1. Sc2Co3Pt (No. 194), neutral point defect V_Sc, cell size N_atoms = 36: GGA-PBEsol density of states within about 0.4 eV of the Fermi level 1.039 states/eV per atom, spin polarisation near the Fermi level -29.59 %, net spin moment of the cell 16.15 μB, largest spin moment on one atom 1.145 μB
2. BaHAt (P4/nmm), (100) surface, 14.2 Å film: GGA-PBEsol ionization energy 4.34 eV
3. SrCa2Au3 (No. 123), (110) slab, thickness t = 5.1 Å: HISS computed band gap 0.00 eV
4. Pd15AuSn4 (No. 123): r2SCAN+SOC density of states within about 0.4 eV of the Fermi level 0.605 states/eV per atom
5. boron monoselenide (No. 160), free-standing 2D crystal, 2 ML: HSE06+D3 computed band gap 3.28 eV
6. Pd7ZnSb2As2 (No. 12), point defect Ga_Zn, substituted fraction x = 1/4: BEEF-vdW density of states within about 0.4 eV of the Fermi level 0.422 states/eV per atom
7. MgFe2O4 (P2/m), Mn substituting for Fe, 1 in 8: revPBE0 (remark: doubtful) computed widest gap near the Fermi level 2.920 eV, computed gap between filled and empty levels 2.920 eV
8. vanadium(III) oxide (No. 148), (11-20) slab, thickness t = 4.8 Å: GGA-PBEsol (remark: doubtful) spin polarisation near the Fermi level 74.74 %
9. AuCu2Sn3 (No. 164): GGA-PBEsol (remark: without LO-TO splitting) top optical phonon 233 cm-1
10. BaY2O2 (No. 139), (101) slab, thickness t = 7.7 Å: r²SCAN work function 2.50 eV
11. Ta2CrB6 (No. 191), point defect C_B (site 1 of 2), substituted fraction x = 1/24: PBEsol+DMFT largest lasting moment of a d shell in the paramagnet 1.534 μB, largest instantaneous moment of a d shell 2.385 μB
12. gold (No. 225), point defect Cd_Au, substituted fraction x = 1/27: SOGGA (remark: doubtful) density of states within about 0.4 eV of the Fermi level 0.318 states/eV per atom